non-crystalline HfO₂ with 6.7 surface OH groups per square nanometer, reaction O-H* + HfCp(NMe2)3 → O-Hf(C5H5)(NMe2)2* + HNMe2 (HfCp(NMe2)3 = (cyclopentadienyl)tris(dimethylamido)hafnium) at a full inhibitor layer of acetylacetone (enol) (bound by Hacac + OH* → C5H7O2* + H2O; 3.3 per nm²), less one molecule per cell,, 10 Pa gas pressure, 1.19 nm² cell by transition-state theory on r2SCAN+rVV10 (remark: not checked against measurements; a surface atom is drawn up, over an unknown barrier; an unconfirmed saddle; one patch of a glass that a learned potential made; with estimated vibrations) → log10 of the net turnover frequency in s⁻¹ at 150 °C, neglecting competing reactions -14.7, log10 of the net turnover frequency in s⁻¹ at 250 °C, neglecting competing reactions -12.8, log10 of the net turnover frequency in s⁻¹ at 350 °C, neglecting competing reactions -11.5
acid dissociation [Cu(C₃H₃O₄)(H₂O)₄]⁺(aq) ⇌ [Cu(C₃H₂O₄)(H₂O)₃](aq) + H₂O + H⁺(aq), ligand, in any protonation state: malonate by ωB97M-V/SMD//B3LYP-D4 with no outer waters and a literature proton hydration energy (remark: this method missed its lab check; the method's mean absolute error on like measurements is 4.1 log units) → −log₁₀ Ka (T = 25 °C) -3.5, ΔG°_rxn(25 °C) -20.2 kJ mol⁻¹
transition state for the oxidative addition reaction Pt(CH₃)₂(CO) + H₂ → PtH₂(CH₃)₂(CO) in the gas phase, reaction path with spin multiplicity 3, step 1 of 2 by ωB97X-D3(BJ) → interatomic distance for the H–H bond that undergoes cleavage 0.77 Å, Mayer bond order of the breaking H–H bond 0.88, platinum–hydrogen distance of the shorter bond formed during the reaction 2.29 Å, MBO of the shorter Pt–H bond formed by the reaction 0.10, r(Pt–H) for the longer of the bonds formed in the reaction 2.30 Å, Mayer bond order (MBO) of the longer Pt–H bond made in the reaction 0.10
beta-trisilicon tetranitride [No. 176], Si-site Mg paired with N-site O, charge +1, spin 1, on the N site with 3 Si at a mean 1.74 Å, about C1 symmetry, nucleus: Si with 4 N at 1.71 to 1.74 Å, 1.74 Å from the atom with the most spin by DD-PBE0 on HSE06 geometries → site spin magnetisation (Voronoi-cell integration) 0.001 electrons
adsorbed HCp on the (111) surface of NiSi terminated by both nickel and silicon by RPBE//rev-vdW-DF2 (remark: the same calculation in rev-vdW-DF2 missed its lab check) → chemisorption or physisorption energy (negative if bound) -0.78 eV, formation energy (reference species: CH₄(g), H₂(g)) 5.72 eV
elementary step *HI → *H + *I on Mo(321) by rev-vdW-DF2 (remark: the saddle is mainly another motion than the bond's breaking) → I-H separation at the saddle point for the dissociating bond 1.71 Å, magnitude of the imaginary vibrational wavenumber at the saddle point, slab kept rigid 21 cm-1, net QTAIM charge on the adsorbate in the transition state -0.07 e, zero-point energy contribution to the forward activation barrier -0.01 eV
O vacancy near the interface of m-HfO₂(001) on a-SiO₂, 3.5 Å into the monoclinic HfO2 from interface 2, at a site bonded to 3 Hf, Fermi level at the VBM of monoclinic HfO2, against O2 molecules by hybrid DFT (HSE06) (remark: one site in one model; not checked against measurements) → E_f (q = 0) 6.46 eV, E_f (q = -1) 11.84 eV, E_f (q = -2) 17.28 eV
gas-phase dissociation MoCpH(CO)3 → MoCpH(CO)2 + CO by r2SCAN-D4//ωB97X-D3(BJ) (remark: not checked against measurements; a ground state's spin is unsure) → D_0 2.40 eV
(111) face of bare gold, ordered monolayer of the carboxylic acid C9H18O2 (R-COOH → RCOO* + ½ H2, R = octyl), 5.49 molecules/nm², 2 per cell by rev-vdW-DF2 (remark: this kind of calculation missed its lab check; such changes were mostly too negative; without the herringbone reconstruction) → work function shift relative to the uncoated surface -1.03 eV
amorphous SiO2 with 4.1 OH per nm², reaction O-H* + MoCl5 → O-MoCl4* + HCl at a full inhibitor layer of 1,2,4-triazole (bound by triazole + OH* → C2H2N3* + H2O; 3.4 per nm²), 1.45 nm² cell by rev-vdW-DF2//r2SCAN+rVV10 (remark: not checked against measurements; one patch of a glass that a learned potential made; the slab has a lower form) → apparent activation energy relative to the separated reactants 2.12 eV, reaction barrier from the adsorbed state 3.47 eV, shift of the transition-state energy by the inhibitor, inhibited less uninhibited surface, each at its best site 2.43 eV, energy change of reaction from isolated reactants to adsorbed products 0.48 eV, overall reaction energy, separated reactants to separated products 0.90 eV
the gas-phase dissociative ionization e⁻ + CF3OCF3 → CF3OCF2 + F⁺ + 2 e⁻, parent molecule: bis(trifluoromethyl) ether by CCSD(T)//ωB97X-D3(BJ) → thermodynamic threshold energy at 0 K 22.73 eV
isolated neutral Na–Cl atom pair, lowest-energy state found, ratio of the interatomic potential to the unscreened nuclear repulsion by scalar-relativistic r2SCAN (remark: not checked against measurements) → screening function Φ(R = 0.9 Å) 0.0228, screening function Φ(R = 1 Å) 0.0172, screening function Φ(R = 1.1 Å) 0.0132, screening function Φ(R = 1.2 Å) 0.0101, screening function Φ(R = 1.3 Å) 0.00745, screening function Φ(R = 1.4 Å) 0.00507